Calculated properties

Q: What does DFT-HSE06 give for Al3AsSb2 (P-4m2)?
A: The mean electron mass is 0.20 electron masses.

Q: What does r2SCAN+D3(BJ)-ATM give for MgCdSnSeS2 (Cm) (remark: doubtful)?
A: The mean electron mass is 0.27 electron masses.

Q: What does DFT-PBEsol give for ordered ScTa0.5Nb0.5O4 (P2)?
A: The mean electron mass is 2.00 electron masses.

Task: estimate the DFT (LDA) result for ordered CdS0.2Se0.8 (R3m).
Answer: mean electron mass 0.06 electron masses

Q: What does DFT (LDA) give for MgBiO3 (R-3)?
A: The mean electron mass is 0.65 electron masses.

Task: estimate the DFT-PBEsol result for ordered AlP0.4As0.6 (I-4m2) (remark: doubtful).
Answer: mean electron mass 0.32 electron masses

Q: What does DFT-PBEsol give for ordered Cs2Te0.5Se0.5 (P4/mmm)?
A: The mean electron mass is 0.32 electron masses.

Q: What does DFT (LDA) give for Bi2TlO4F (C2/m)?
A: The mean electron mass is 0.52 electron masses.

Q: What does r2SCAN+D3(BJ)-ATM give for ordered Ca2MgTe2.5S0.5 (C2/m) (remark: doubtful)?
A: The mean electron mass is 0.41 electron masses.

Task: estimate the mBEEF result for RbLi2SbBr6 (R-3).
Answer: mean electron mass 1.18 electron masses

Task: estimate the DFT-PBEsol result for the rubidium silver bromide RbAgBr2 (P4/nmm).
Answer: mean electron mass 0.26 electron masses

Task: estimate the DFT-r2SCAN result for the calcium tungsten selenide Ca2WSe5 (C2) (remark: doubtful: two programs disagree under PBEsol).
Answer: mean electron mass 1.41 electron masses

Q: What does DFT-r2SCAN give for K6Au4BrCl (I4/mmm)?
A: The mean electron mass is 0.31 electron masses.

Task: estimate the DFT-r2SCAN result for scheelite LuNbO4 (remark: doubtful).
Answer: mean electron mass 2.32 electron masses

Task: estimate the DFT-r2SCAN result for Ag2ZnTiS4 (I-4).
Answer: mean electron mass 0.84 electron masses

Q: What does DFT-PBEsol give for the lithium scandium rhodium antimonide LiScRhSb (F-43m)?
A: The mean electron mass is 0.51 electron masses.

Q: What does DFT (LDA) give for the sodium silver bismuth chloride NaAg2BiCl6 (R3)?
A: The mean electron mass is 0.93 electron masses.

Task: estimate the DFT-r2SCAN result for MgTiF6 (Fm-3m) (remark: doubtful).
Answer: mean electron mass 6.32 electron masses

Q: What does LMBJ give for ordered Sc0.25In0.25Al0.5N (P-4m2)?
A: The mean electron mass is 0.37 electron masses.

Q: What does AM05 give for ordered Hg0.2Cd0.8Se (R3m) (remark: doubtful: the gap is so narrow that the bands may be inverted)?
A: The mean electron mass is 0.03 electron masses.

Q: What does LAK give for the Mg-Nb-Os-Ga compound MgNbOsGa (F-43m)?
A: The mean electron mass is 0.40 electron masses.

Task: estimate the DFT-r2SCAN result for the tantalum iridium silicide TaIrSi (F-43m).
Answer: mean electron mass 0.27 electron masses

Task: estimate the DFT-HSE06 result for the barium gold arsenide Ba2AuAs (R-3m).
Answer: mean electron mass 0.30 electron masses

Q: What does DFT-r2SCAN give for Cd5ZnSe2Te4 (P3m1)?
A: The mean electron mass is 0.09 electron masses.